Simulation summary

Compound; Functional; Smallest bond length between C of the adsorbate and Ru of the surface [Å]; Smallest bond length between H of the adsorbate and Ru of the surface [Å]; Longest C-C bond length in the adsorbate [Å]; Length of the C–H bond in the adsorbed state [Å]
CH3C(C)CHC(CH2)CH2 on Ru(10-15); rev-vdW-DF2; 2.02; 2.00; 1.51; 1.15